Calculated properties

| Crystal | Symmetry | Method | Enthalpy of formation [eV/atom] |
|---|---|---|---|
| CuMn3Cl8 | No. 12 | r²SCAN+U+rVV10 | -1.37 |
| MnIrSi | No. 189 | r2SCAN meta-GGA | -0.68 |